Computed values

At the LDA level, Ge1 O8 Ti3 (R3m) ((0001) in-plane biaxial strain of +3.6%, no out-of-plane cell relaxation) shows an electron effective mass m* of 1.27 mₑ.
According to PBEsol, C1 Li4 S1 Sr1 (P-6m2) (remark: doubtful: the gap is so narrow that the bands may be inverted) has an electron effective mass m* of 0.26 mₑ.
At the HSE06@PBE level, a nanosheet of ordered GeS1.5Se0.5 (remark: doubtful) shows an electron affinity of 5.47 eV.
Measurements on unstrained NaBr (rock-salt, Fm-3m) find a band gap of 7.5 eV (approximate). According to GW (G₀W₀@PBE), rocksalt sodium bromide (Fm-3m) ((001) in-plane biaxial strain of -3.6%, no out-of-plane cell relaxation) has a calculated Eg of 6.96 eV.
According to r2SCAN, HfZrSe4 (P21/m) (-3% uniaxial strain along [100]) has a maximum first-shell bond length around selenium of 2.975 angstrom and a mean transverse strain ε_trans of 0.960 %.
According to r²SCAN+D3(BJ)-ATM, In3AlP4 (P-43m) has a V/N of 24.1 Å3/atom.
According to PBE, pyrophanite (manganese titanate) (R-3) (under +3.38% shear between [1-100] and [11-20]) has an average nearest-neighbor distance of 1.928 angstrom, a shortest Ti–X distance (X in the first shell) of 1.883 angstrom and a maximum first-shell bond length around titanium of 2.134 angstrom.
At the WC level, TiWCN (R3m) shows a calculated Eg of 0.00 eV.
At the PET-OMat-S (machine-learned potential) level, GeSn5N8 (F-43m) shows a V/N of 13.1 Å3/atom.
At the PET-MAD-S 1.6 (machine-learned potential) level, In4PAs2Sb (Pm) (remark: without LO-TO splitting) shows a highest-frequency Γ mode without LO–TO splitting of 297 cm-1.
Experiment gives TiO2 (anatase, I41/amd) a hole mass of 0.8 m_e. According to r2SCAN, rutile TiO2 (P42/mnm) has a directionally averaged hole effective mass (harmonic mean) of 2.484 mₑ.
According to HSE06@PBE, Pb6 S3 Se1 Te2 (P2/m) (under biaxial strain of +3% in the (001) plane) has a calculated smallest direct gap of 0.521 eV.
According to r²SCAN+rVV10, Bi1 Ca2 Nb1 O6 (Amm2) (lattice parameters set to Sr2BiNbO6 values) (remark: doubtful) has an electron effective mass m* of 1.35 mₑ.
At the PBEsol level, ordered Sc0.5Al0.5N (P4/mmm) (at 3 GPa) shows a calculated smallest direct gap of 0.570 eV.
According to PBE+D3, a sheet of As (-1% biaxial strain in its plane) (remark: doubtful) has an elastic strain energy of 1.890 meV/atom.
At the PBEsol level, a sheet of WSSe (+0.75% uniaxial strain along a shortest lattice vector) (remark: doubtful) shows an E_vac − E_VBM of 5.12 eV.
At the PBEsol level, Co2 Ni2 Ru1 Si10 (R3m) (at 1.5 GPa) shows a DOS within ~0.4 eV of EF of 0.282 states/eV per atom.
At the HSE06 level, α-Sr2VO4 (I4/mmm) (under biaxial strain of +1.5% in the (110) plane) (remark: doubtful: the cells may be in different spin or electronic states, so their differences needn't come from the stated change) shows a maximum local spin moment of 0.943 Bohr magnetons.
At the r2SCAN level, Hf3ZrO8 (P-42m) (-2% uniaxial strain along [001]) shows a total (electronic + ionic) dielectric constant of 67.4.
At the PBE level, Co3 Rh1 (R-3m) shows a lattice constant a of 2.585 angstrom, a unit-cell edge length c of 24.78 angstrom, a ρ of 9.715 g/cc and an average nearest-neighbor distance of 2.501 angstrom.
According to LDA, Hf2 S4 Se2 Ta1 (P-3m1) (remark: doubtful: it includes the strain energy of another functional's geometry) has a formation energy per atom of -1.36 eV/atom.
At the SevenNet-0 (machine-learned potential) level, ordered InSb0.5As0.5 (P-4m2) shows a formation energy per atom of -0.16 eV/atom.
At the B3LYP level, hexagonal perovskite rubidium nickel chloride (under biaxial strain of -2.25% in the (0001) plane) shows a calculated Eg of 3.96 eV.
According to HSE06, Pb2SnTiO6 (Fm-3m) (at 4.5 GPa) has a calculated Eg of 4.29 eV.
At the PBEsol level, cesium lead iodide (Pm-3m) (lattice parameters set to CsPbBr3 values) shows an average nearest-neighbor distance of 3.176 angstrom and an avg. NN distance at the I site (2 neighbors) of 2.933 angstrom.
According to PBE, B6 Co1 Mo9 (I4/m) has a maximum local spin moment of 0.000 Bohr magnetons.
According to HSE06, CSiO4 (F-43m) has a calculated Eg of 7.56 eV.
According to PBE, ordered Sc0.6Al0.4N (R-3m) (under biaxial strain of -1.5% in the (0001) plane) has a calculated Eg of 0.32 eV.
According to PBE, AuNbCGe (R3m) has a formation energy per atom of 0.23 eV/atom.
At the PBE level, Al1 As1 N1 Sb1 (P3m1) (lattice parameters set to GaAlNAs values) shows an average nearest-neighbor distance of 2.052 angstrom and an avg. NN distance at the Sb site (3 neighbors) of 2.146 angstrom.
At the r2SCAN level, C4 Ta1 V2 W1 (C2/m) (remark: doubtful: it includes the strain energy of another functional's geometry) shows a formation energy per atom of -0.42 eV/atom.
At the PBEsol level, O5 Sb1 Ta1 (P2/m) shows an avg. NN distance at the Sb site (6 neighbors) of 1.978 angstrom.